1. neutral complex [GeCl3(OH)] in water, tetrahedral, spin multiplicity 1: ωB97M-V/SMD//B3LYP-D4 with no outer waters IAO partial charge of Ge 1.27 e, IAO atomic charge averaged over the Cl ligands -0.29 e, hydroxide ligand IAO charge -0.40 e, charge of the most positive hydrogen atom in the intrinsic atomic orbital basis 0.433 e
2. neutral complex [GeF(OH)3(H2O)] in water, trigonal-bipyramidal geometry, singlet state: ωB97M-V/SMD//B3LYP-D4 with no outer waters IAO partial charge of Ge 1.80 e, Knizia IAO charge on the ligated F atom -0.62 e, mean IAO partial charge on the OH ligands -0.46 e, IAO-derived charge of the aquo ligand 0.20 e, charge of the most positive hydrogen atom in the intrinsic atomic orbital basis 0.445 e
3. neutral complex [Ge(C2H4NO2)(OH)3(H2O)] in water, distorted octahedral, singlet, ligand bound by 1 amine N and 1 carboxyl O; ligand, in any protonation state: glycinate: ωB97M-V/SMD//B3LYP-D4 with no outer waters IAO partial charge of Ge 1.67 e, intrinsic atomic orbital charge on the glycinate ligand -0.31 e, IAO-derived charge of the aquo ligand 0.17 e, mean IAO partial charge on the OH ligands -0.51 e, charge of the most positive hydrogen atom in the intrinsic atomic orbital basis 0.434 e
4. neutral complex [Ge(C4H4O6)(OH)2(H2O)] in water, trigonal bipyramidal, singlet, ligand bound by 1 alcohol O and 1 carboxyl O, protonated at alcohol O and carboxyl O; ligand, in any protonation state: L-tartrate: ωB97M-V/SMD//B3LYP-D4 with no outer waters IAO partial charge of Ge 1.75 e, intrinsic atomic orbital charge on the L-tartrate ligand -1.11 e, IAO-derived charge of the aquo ligand 0.24 e, mean IAO partial charge on the OH ligands -0.44 e, charge of the most positive hydrogen atom in the intrinsic atomic orbital basis 0.455 e
5. [Ge(OH)(H2O)3]⁺ dissolved in water, SS-4 geometry, singlet spin state: ωB97M-V/SMD//B3LYP-D4 with no outer waters IAO partial charge of Ge 0.95 e, hydroxide ligand IAO charge -0.49 e, ⟨q_IAO⟩ of the H₂O ligands 0.18 e, charge of the most positive hydrogen atom in the intrinsic atomic orbital basis 0.444 e
6. aqueous [GeCl(H2O)2]⁺, trigonal pyramidal, singlet: ωB97M-V/SMD//B3LYP-D4 with no outer waters IAO partial charge of Ge 0.89 e, Knizia IAO charge on the ligated Cl atom -0.40 e, ⟨q_IAO⟩ of the H₂O ligands 0.26 e, charge of the most positive hydrogen atom in the intrinsic atomic orbital basis 0.456 e